Simulation summary

| Crystal | Space group | System | Functional | Remark | Result |
|---|---|---|---|---|---|
| α-Al2O3 | R-3c | Zn on Al's site next to interstitial Cu, charge +1, spin 1/2, about C1 symmetry, nucleus: Zn with 6 O at 1.93 to 2.13 Å and 1 Cu at 2.18 Å, part of the defect, 2.18 Å from the atom with the most spin | hybrid DFT (HSE06) | the isotropic part lacks core polarization | principal component of A(⁶⁷Zn) with the smallest absolute value -6.32 MHz; intermediate-magnitude principal value of the ⁶⁷Zn hyperfine tensor -6.47 MHz; largest-magnitude principal value of the ⁶⁷Zn hyperfine tensor -6.56 MHz |
| Zn$_2$SnO$_4$ (P$_{4122}$) with Si at 6.25% of the Sn positions and a dopant density of 7.7×10^20 cm^-3 | - | neutral dopants on a regular lattice, r2SCAN cell of the dopant-free crystal, SOC off | DFT (r2SCAN) | not checked against measurements | number of delocalized host-band carriers per dopant atom 0.00 |
| regular O atom near the interface of amorphous SiO2 on rutile SnO2(101) | - | 5.8 Å into the amorphous SiO2 from interface 1, total charge +1, reaction: O-H → H on another O, sought towards the channel's middle | HSE06 + transition-state theory with a kT/h prefactor | one path at one site in one model; not checked against measurements | log10 of the forward rate constant (s⁻¹) from the ZPE-corrected barrier at 125 °C 7.6; log10 of the forward rate constant (s⁻¹) from the ZPE-corrected barrier at 400 °C 10.0; log10 of the backward rate constant in s⁻¹, including ZPE correction, at 125 °C 1.2; log10 of the backward rate constant in s⁻¹, including ZPE correction, at 400 °C 6.2 |
| zinc-blende SiGe | F-43m | Pd on Si's site, an ordered alloy, charge -1, spin 1/2, about C1 symmetry, nucleus: Ge with 3 Si at 2.38 to 2.41 Å and 1 Pd at 2.42 Å, 2.42 Å from the atom with the most spin | hybrid DFT (HSE06) | not the lowest state that a search found; the ground state is unsure; sensitive to the k-mesh; rough, as it's sensitive to the k-mesh; the isotropic part lacks core polarization | isotropic hyperfine coupling A$_{iso}$ of the ⁷³Ge nucleus -103 MHz; ⁷³Ge anisotropic hf coupling A$_{aniso}$ (A∥ = A$_{iso}$ + 2A_aniso) -9.86 MHz |
| non-crystalline HfO$_2$ carrying 6.7 fluorine atoms per nm² of surface | - | surface Hf atom (bonded to 3 F and 3 O, and to Cl of the adsorbate; 2.6 Å below the adsorbate-free surface's top heavy atom) beside intact adsorbed TiCl4, at a coverage of 0.84/nm² | r²SCAN on r²SCAN+rVV10 geometries | one small patch, and a learned potential made the glass; the surface is metastable, as it has a lower form; a bond of the surface opens | Q$_{Bader}$ of Hf (ground state) 2.70 e; Bader atomic charge q(Hf) in the core-hole final state, hole charge counted 2.87 e |
| gas-phase ligand exchange InF3 + Si(CH3)3(N(CH3)2) → In(N(CH3)2)F2 + SiF(CH3)3 | - | - | ωB97M-V//ωB97X-D3(BJ) | not checked against measurements | 298 K activation enthalpy for the singlet channel measured from the separated-reactant asymptote -66.5 kJ mol⁻¹ |
| freestanding HfO$_2$ membrane with (111) faces and 6 cation layers, derived from the polar oIII polymorph (Pca2_1) | - | polar axis c, 1 OH⁻ on the positive face and 1 H⁺ on the negative face, with 2 Al for Hf and 1 O vacancy per 45 Å² cell, dopants in the middle layers | r²SCAN on r²SCAN+rVV10 geometries | not checked against measurements; the doped film is only metastable | dopant solution energy with corundum Al2O3 and monoclinic HfO$_2$ as reservoirs 1.391 eV per Al |
| AlP (F-43m) with Te replacing 1.56% of the P atoms (3.8×10²⁰ cm⁻³) | - | neutral dopants on a regular lattice, r2SCAN cell of the dopant-free crystal, SOC off | HSE06 on r²SCAN geometries | this method missed its lab check | calculated host band gap change from the same number of free electrons alone (jellium countercharge, no dopant atoms) -0.024 eV; optical effective mass m*$_{opt}$ of the dopant-free host with as many extra electrons and a uniform neutralizing background 0.371 mₑ; unscreened plasma frequency of the undoped host with the same number of electrons in a jellium background 1.19 eV |
| gaseous InF2I | - | name: difluoroiodoindium | binary-encounter-Bethe (BEB) theory on Hartree-Fock orbitals with an ωB97M-V threshold | this method missed its lab check | peak value of the total electron ionisation cross-section Q$_{ion}$ 9.58 Å² |
| adsorbed SiH$_3$Cl on Si-terminated CoSi$_2$(111) carrying 9.9 pre-adsorbed Cl per nm² | - | slab area 1.12 × 10⁻¹⁴ cm² per cell | rev-vdW-DF2 | the surface itself rearranges; the layer has a lower arrangement that the search missed; may include a further rebuilding of the surface | net Bader charge of the adsorbate 0.01 e; change in work function due to adsorption 0.00 eV; top harmonic vibrational frequency of the adsorbed species 2195 1/cm |
| amorphous In-Ga-Zn oxide (In:Ga:Zn = 2:1:1) | - | metal with a share of the trapped electrons at an O vacancy holding one H (charge -1; with two electrons trapped on metals) | LAK ΔSCF on r²SCAN geometries | not checked against measurements; a learned potential made the glass; without the cell's charged background, about 0.2 eV higher per unit of positive charge; most sites may ionize in a larger cell; some sites aren't minima in HSE06; some sites include a lasting rearrangement of the glass; most sites are probably less stable than at charge +1 | lower end of the range of In 3d binding-energy shifts ΔE$_b$ at 33 In sites (zero at the In mean of the film without defects) -0.83 eV; In 3d binding energy minus its mean over In atoms in the defect-free film, highest of 33 sites where the atom in question is In 0.03 eV; average In 3d binding energy shift of the 8 In atoms coordinated by 3 O, with respect to the In average in the defect-free film -0.51 eV; average In 3d binding energy shift of the 14 In atoms coordinated by 4 O, with respect to the In average in the defect-free film -0.47 eV; site-averaged indium 3d core-electron binding energy shift (ΔCEBE) for the 3 sites bonded to 4 oxygen and 1 hydrogen atoms, relative to the indium mean in the defect-free film -0.34 eV; average In 3d binding energy shift of the 5 In atoms coordinated by 5 O, with respect to the In average in the defect-free film -0.63 eV |
| amorphous multicomponent oxide with In, Ga and Zn cations in a mole ratio of 2:1:2 | - | O atom (bonded to 1 In, 2 Ga and 1 Zn; 2.57 Å from the defect) at an O vacancy holding two H (charge +2; as one H on metal and a hydroxyl; the missing O was bonded to 2 In and 1 Zn; nearest metals In at 1.8 Å, Zn at 2.5 Å, Zn at 2.7 Å, In at 2.8 Å and Zn at 3.2 Å) | LAK on r²SCAN geometries | such values missed their lab check; a learned potential made the glass; the structure isn't a minimum in HSE06; includes a lasting rearrangement of the glass | electric quadrupole coupling constant C_Q of the O-17 nucleus 1.74 MHz |
| amorphous MgSiO3 | - | reaction Si-O + H2 → Si-H + H-O of one molecule with one Si-O bond, at one 1.62 Å bond picked for a low product, with the attacked Si bonded to 4 O, and the leaving O to 1 Si and 2 Mg at angles of 91° and 170° to the bond | rev-vdW-DF2 on r²SCAN+rVV10 geometries | the same calculation in r2SCAN+rVV10 missed its lab check on reaction energies; a learned potential made the glass; other bonds change too; the search is unsure in glasses with a metal | ΔE$_r$ with respect to the isolated gas molecule and the empty glass host (exothermic if < 0) 0.21 eV |
| CH$_3$CHOH on Mo(110) with 5.3 preadsorbed I atoms per nm² | - | slab area 1.12 × 10⁻¹⁴ cm² per cell | rev-vdW-DF2 | the layer rearranges into a higher form than its reference, and a lower one may exist | minimum bond length from adsorbed-species carbon to surface molybdenum 2.31 Å; minimum bond length from adsorbed-species hydrogen to surface molybdenum 1.95 Å; minimum bond length from adsorbed-species oxygen to surface molybdenum 2.27 Å; longest C–H bond in the adsorbed species 1.16 Å; d(C–C) in the adsorbate 1.53 Å; C–O bond length in the adsorbate 1.51 Å |
| amorphous InGaZnO$_4$ quenched at 3 K/ps | - | O atom (bonded to 3 In and 1 Ga at 2.03 to 2.21 Å), defect-free, melt-quenched sample 6 | DFT (r2SCAN) | such values missed their lab check; a learned potential made the glass | electric quadrupole coupling constant C_Q of the O-17 nucleus 2.06 MHz; EFG tensor asymmetry 0.50 |
| scission by aqueous HF₂⁻ of the Nb–N bond in a NbO(OH)₂-NHNbO(OH)₂ cluster modeling the oxidized surface of niobium nitride | - | 3 extra explicit H2O, [etchant] = 1 M, incoming ligand coordinates to the metal first | r²SCAN-D4/SMD//B3LYP-D4 | this method missed its lab check; the vibrations don't confirm a saddle; includes the metal's uptake of water; the metal may hold too few waters; forms with a further bridge, which can be much lower, were left out | free energy at 25 °C of the third activated complex (cleavage of the Nb-N bond) with the separated reactants taken as zero -102.4 kJ mol⁻¹ |